amorphous InGaZnO4 (a-InGaZnO4), Ga atom (bonded to 4 O; 3.05 Å from the defect) at interstitial H (charge -1; as H on metal; nearest metals Ga at 1.8 Å, In at 2.0 Å, Ga at 2.9 Å, In at 2.9 Å and In at 3.0 Å) / r²SCAN (remark: such values missed their lab check; a learned potential made the glass; usually not the lowest form at this charge) / quadrupole coupling C_Q of ⁷¹Ga 22.4 MHz / field-gradient asymmetry η 0.19